Computed values

Calculations on IrAuSn2 [P-3m1] with r²SCAN+rVV10 yield a volume of 20.7 Å^3/atom.